| Crystal | Symmetry | Functional | V/N [Å^3/atom] |
|---|---|---|---|
| Sr4TeSe3 | P4/mmm | HSE06 | 32.6 |